Calculated properties

A V_Al center in hexagonal intermetallic Al₃Y (space group #194) was studied in PBEsol + dilute-defect thermodynamics with r²SCAN vibrations (remark: the same calculation in r2SCAN missed its lab check on diffusion in compounds), where its log10 of the equilibrium concentration per lattice site at 400 °C (stoichiometric crystal) equals -10.9, its log10 of the equilibrium concentration per lattice site at 400 °C (0.2 at.% excess Al) equals -13.1 and its log10 of the equilibrium concentration per lattice site at 400 °C (0.2 at.% excess Y) equals -7.6.
Within transition-state theory on rev-vdW-DF2//r²SCAN+rVV10, the reaction Hf(NMe2)4 → C8H23HfN4* + H* (by C-H scission; Hf(NMe2)4 = tetrakis(dimethylamido)hafnium) on bare Ru(0001) surface (1.01 nm² supercell, gas pressure 10 Pa) (remark: this method missed its lab check on sticking probabilities; crowded by its periodic images) is found to have a Arrhenius activation energy of the reaction from the adsorbed state (250 °C) of 0.30 eV, a log10 of the rate constant of the reaction from the adsorbed state in s⁻¹ (250 °C) of 10.3, a log10 of the reverse rate constant in s⁻¹ (250 °C) of 4.6 and a log10 of the reaction probability per collision (250 °C) of 0.0.
Within PBEsol on HSE06 geometries, V_Al-F_O in alpha-Al₂O₃ (charge -1, spin 1/2, about C1 symmetry, nucleus: Al with 6 O at 1.75 to 2.08 Å, 1.94 Å from the atom with the most spin) (remark: the isotropic part lacks core polarization) is found to have an isotropic ²⁷Al hyperfine coupling a of -13.6 MHz and an axial ²⁷Al hyperfine coupling b (A∥ = a + 2b) of 0.87 MHz.
Within PBE0-D3(BJ) on r²SCAN+rVV10 geometries, the reaction Y-O + HF → Y-F + H-O of one molecule with one Y-O bond in a-Y₂O₃ (for one 3.91 Å bond chosen for a low-energy transition state, attacked Y bonded to 5 O, leaving O bonded to 3 Y at 81°, 89° and 136° to that bond) (remark: a learned potential made the glass; the molecule falls apart with no barrier; the attacked bond doesn't fully break) is found to have a calculated gap of the cell at Γ (in the product) of 6.00 eV.
Within HSE06 on r²SCAN+rVV10 geometries, polar orthorhombic HfO₂ (space group 29) with cation-site Sr at 3.12% and compensating O vacancies on 1.56% of the O sublattice (polar-phase (111) in-plane lattice, ε∥ = -1%, this phase in its lowest-energy epitaxial orientation, single quasirandom Hf₃₁SrO₆₃ supercell) (remark: not checked against measurements) is found to have a highest filled level relative to the polar Pca21 film's (aligned at the anions) of 0.00 eV and a lowest empty level relative to the polar Pca21 film's (aligned at the anions) of 0.00 eV.
Within BEEF-vdW on rev-vdW-DF2 geometries, an ordered monolayer of the phosphonic acid C11H23O3P (R-PO(OH)2 → RPO3H* + ½ H2, R = undec-10-enyl) on pristine Mo(110) (coverage 4.09 molecules nm⁻², 2 per surface cell) (remark: this kind of calculation missed its lab check; such changes were mostly too negative) is found to have a change in work function on coating of -2.12 eV.
Within DD-r²SCAN, Liᵢ-V_Hf in monoclinic HfO₂ (minimum-energy configuration at every charge state) (remark: not checked against measurements) is found to have a relaxation volume (charge -1, Fermi level at the valence band top) of 3.2 Å³, a relaxation volume (charge -1, Fermi level at the conduction band bottom) of 1.9 Å³, a slope of the formation energy with tensile biaxial strain in the (001) plane (charge -1, Fermi level at the valence band top) of -16 meV/% and a slope of the formation energy with tensile strain under uniaxial stress along [100] (charge -1, Fermi level at the valence band top) of -101 meV/%.
Within r2SCAN, Co at the Mo(110)/β-Si₃N₄(0001) coincidence interface (most favorable segregation site, 1 solute per 1.05 nm², supercell with 15:2 surface cells, rotation angle 19.5°, in-plane strains in Si₃N₄ of 3.6% and 1.5%) (remark: an idealized interface, with no sites tried inside the Si3N4) is found to have a shortest Co-Si distance from the solute of 2.30 Å, a shortest Co-Mo distance from the solute of 2.48 Å, a Bader charge of the Co solute of -0.54 e, a Hirshfeld magnetic moment of the Co solute of 1.23 μB and a Voronoi volume of the Co solute of 14.6 Å³.